Calculated properties

Compound & Symmetry & System & Theory & Remark & Result \\
\hline
charge-compensated Mg-doped tetragonal HfO2 (P42/nmc) with Mg on 3.12% of cation sites and vacancies on 1.56% of O sites & - & on a (111) polar-phase template at -2% epitaxial strain, in its own energetically favored orientation, one Hf31MgO63 quasirandom configuration & r2SCAN+rVV10 & not checked against measurements; the tetragonal cell is distorted, and is tetragonal only on average & smallest pseudocubic lattice constant 5.050 Å; median of the three pseudocubic lattice parameters 5.053 Å; longest edge of the pseudocubic cell 5.150 Å \\
wurtzite AlN with Mg on 25% of the cation sites and Ta on 12.5% of the cation sites & - & (0001) film at +3% biaxial strain, one quasi-random Al30Mg12Ta6N48 cell & r2SCAN+rVV10 & - & effective CN of Al 3.8; mean bond length around Al 1.917 Å; effective CN of Ta 4.0; mean bond length around Ta 1.964 Å; effective CN of Mg 3.9; mean bond length around Mg 2.070 Å \\
MeSH adsorbed on β-Si3N4(0001) with 6.0 F and 6.0 NH per nm² & - & intact molecule, surface coverage 0.67 nm^-2 & rev-vdW-DF2//r2SCAN+rVV10 & not checked against measurements & adsorption energy E_ads (negative = exothermic) -0.39 eV \\
gas-phase fragmentation of the ScCl3(PH3)⁻ anion to ScCl2(PH3)⁻ and atomic chlorine & - & - & ωB97M-V//ωB97X-D3(BJ) & not checked against measurements; a ground state's spin is unsure & reaction energy for dissociation at 0 K 5.66 eV \\
HfO2 (Pca2₁) & - & epitaxially strained to the (111) plane of the polar phase at -1% biaxial strain, in its own lowest-energy orientation & DFT (LDA) & not checked against measurements & calculated band-gap energy 4.4 eV \\
Ta & Im-3m & W on Ta's site & DFT-PBEsol & this method missed its lab check & elastic dipole P, with P_ij = P δ_ij (positive for expansion of the host) -3.0 eV \\
bare Cu(111) & - & reaction C2H5O* + H2O → EtOH + OH* at a full inhibitor layer of ethanol (bound by EtOH → C2H5O* + ½ H2; 4.7 per nm²), 1.48 nm² cell, gas at 10 Pa & transition-state theory on r2SCAN+rVV10 & this method missed its lab check on layers' densities and losses; includes a rearrangement of the surface & log10 of the net rate per site in s⁻¹ at 150 °C, ignoring competing reactions 0.3; log10 of the net rate per site in s⁻¹ at 250 °C, ignoring competing reactions 1.4; log10 of the net rate per site in s⁻¹ at 350 °C, ignoring competing reactions 1.9; log10 of the net rate per site in s⁻¹ at 450 °C, ignoring competing reactions 2.2 \\
the gas-phase reaction Sc(Me-amd)Cp2 → ScHCp2 + CH3NC(CH3)NCH2 & - & Me-amd: N,N'-dimethylacetamidinate & rev-vdW-DF2//PBE0-D3(BJ) & not checked against measurements & enthalpy change for the reaction at 298 K 318.0 kJ/mol \\
Fe2P-type Pt2Ge & - & cell and coordinates from the r²SCAN meta-GGA & DFT (r2SCAN) & - & v_F (Fermi-surface average) 7.70 ×10⁵ m/s \\
w-aluminium nitride & - & C_i, total magnetic moment 1 μB for q = +1 and 2 μB for q = 0 & DFT (r2SCAN) & the spin is unsure; such barriers missed their lab check, and real ones can be far lower & ΔE_b for electron capture, q = +1 (classical, from potential energy curves along the configuration coordinate) 1.58 eV; nonradiative electron capture barrier in the Marcus approximation, charge state +1 before capture 0.68 eV; Marcus barrier for hole capture in charge state 0 0.35 eV \\
gas-phase dissociative ionization e⁻ + SiF2(OiPr) → SiF2 + OiPr⁺ (rearranged) + 2 e⁻ & - & - & B2GP-PLYP-D3(BJ)//ωB97X-D3(BJ) & not checked against measurements & E_th (thermochemical, 0 K) 8.60 eV \\
amorphous Ga-Zn oxide (Ga:Zn = 2:1) & - & Ga atom (neighbours O at 1.76, 1.88 and 1.89 Å; nearest metal Ga at 2.88 Å; 1.39 Å from the defect) with the most spin in its sphere at an O vacancy (charge +1; the missing O was bonded to 2 Ga and 1 Zn; nearest metals Ga at 1.4 Å, Ga at 1.8 Å, Zn at 2.6 Å, Ga at 3.5 Å and Zn at 3.6 Å) & LAK on r2SCAN geometries & a learned potential made the glass; this form is never the stable one in HSE06 & N_s↑ − N_s↓ in the atom's PAW sphere 0.051 electrons; n_p↑ − n_p↓ within the atomic PAW sphere 0.077 electrons; on-site d spin population (PAW sphere) 0.014 electrons \\